Simulation summary

Ba2Sr2Ag (space group P4/mmm), on the lattice of Ba2Sr2Cu; DFT-r2SCAN; electronic DOS in a window of about ±0.2 eV centered on the Fermi energy 0.940 states/eV per atom; orientationally averaged unscreened plasma frequency 2.441 eV; ω_p (basal plane) 2.438 eV; ω_p ∥ c 2.447 eV; direction-averaged ρλ 30.98 10⁻¹⁶ Ω m²; in-plane ρλ product 32.22 10⁻¹⁶ Ω m²
hexagonal hafnium disilicide (HfSi2) (space group No. 180), on the lattice of VSi2; r2SCAN+SOC; electronic DOS in a window of about ±0.2 eV centered on the Fermi energy 0.307 states/eV per atom
orthorhombic Ti2Si3 (space group No. 43); TM; electronic DOS in a window of about ±0.2 eV centered on the Fermi energy 0.584 states/eV per atom
rhombohedral La4Mg3Ga (space group No. 166), at 2 GPa; vdW-DF2; electronic DOS in a window of about ±0.2 eV centered on the Fermi energy 1.040 states/eV per atom
trigonal PbRu2O6 (space group No. 162), on the lattice of PbMn2O6; PBEsol+U+SOC; electronic DOS in a window of about ±0.2 eV centered on the Fermi energy 0.626 states/eV per atom
tetragonal Y4Au3Li (space group No. 123), +2.4% biaxial strain in the (001) plane; DFT (LDA); electronic DOS in a window of about ±0.2 eV centered on the Fermi energy 0.764 states/eV per atom; energy relative to the unstrained structure 9.876 meV atom⁻¹; direction-averaged in-plane stress σ_ip (positive for tension) 2.968 GPa
trigonal In3Sn2 (space group No. 164); DFT-r2SCAN; electronic DOS in a window of about ±0.2 eV centered on the Fermi energy 0.452 states/eV per atom
SnSi2Ge3 (space group P3m1), -1% biaxial strain in the (0001) plane; DFT-PBEsol; electronic DOS in a window of about ±0.2 eV centered on the Fermi energy 0.112 states/eV per atom; energy relative to the unstrained structure 2.458 meV atom⁻¹; direction-averaged in-plane stress σ_ip (positive for tension) -1.522 GPa